{"compound": "the Σ37 (743)[-111] symmetric tilt grain boundary in bcc Nb", "method": "r2SCAN", "remark": "may depend on the cell's size", "shortest Nb-Nb contact [Å]": 2.56}